Simulation summary

## Sn7SiC4 (P3m1)
DFT (r2SCAN) results
calculated band gap: 0.0 eV

## SrAgGe$_{3}$ (I4mm)
DFT-PBEsol results
remark: without LO-TO splitting
highest zone-center phonon frequency: 209 cm-1

## CrB$_{2}$ (chromium diboride) (R$\bar{3}$m), (10$\bar{1}$0)-plane biaxial strain: +1.2%
DFT (r2SCAN) results
strain normal to the (10-10) plane: -0.475 %

## ordered CaGe$_{2}$Se$_{1.5}$S$_{1.5}$ (P2/m)
DFT-PBEsol results
remark: without LO-TO splitting
highest zone-center phonon frequency: 255 cm-1

## ordered Ag$_{5}$AuAl$_{0.5}$In$_{1.5}$ (Pmmm)
MACE-MPA-0 (machine-learned potential) results
remark: without LO-TO splitting
highest zone-center phonon frequency: 169 cm-1

## ordered Ta$_{0.75}$Nb$_{0.25}$ (Cmcm)
PET-OMat-S (machine-learned potential) results
volume: 18 Å³/atom

## AlB5N3P3 (Amm2)
rev-vdW-DF2 results
volume: 12 Å³/atom

## SrIr$_{2}$In$_{9}$ (P6/mmm), (11$\bar{2}$0)-plane biaxial strain: +2.4%
MACE-MPA-0 (machine-learned potential) results
volume: 25 Å³/atom

## CSe$_{2}$ (carbon diselenide) (Pbcn), pressurized to 2 GPa
DFT (LDA) results
volume: 23 Å³/atom

## Cr$_{2}$AuSe$_{4}$ (Fd$\bar{3}$m), parallel spins
r2SCAN+SOC results
calculated band gap: 0.0 eV

## RuPt3Ni4Ge4 (P3m1)
mBEEF results
remark: doubtful: it includes the strain energy of another functional's geometry
formation energy: -0.3 eV/atom

## Eu$_{2}$H$_{3}$Cl (P$\bar{3}$m1), +2.4% biaxial strain in (0001), no Poisson relaxation
DFT-PBEsol results
largest spin moment on one atom: 6.674 μB
energy relative to the unstrained cell: 6.503 meV/atom
mean in-plane stress, positive in tension: 2.782 GPa

## Ba$_{2}$Cd$_{2}$AsSbF$_{2}$ (P4mm)
DFT (r2SCAN) results
mean electron effective mass: 0.22 m_e

## ordered CsSrP$_{0.5}$As$_{0.5}$ (P4mm)
PBEsol+D3(BJ) results
calculated smallest direct gap: 1.114 eV

## ordered Cs$_{0.5}$K$_{0.5}$CaAs (P4mm)
PET-OMat-S (machine-learned potential) results
bulk modulus: 20 GPa

## AlBiSe (Pnma)
PBEsol+D3 results
onset of strong absorption (10 per μm): 1.894 eV
reflectance at 589 nm: 41.73 %
refractive index at 193 nm: 1.292
extinction coefficient at 193 nm: 2.068